YC (Fm-3m): calculated and measured properties

Lattice constant a
- expt.: 5.11 Å (NaCl type)
- calculated, r2SCAN meta-GGA: 5.087 Å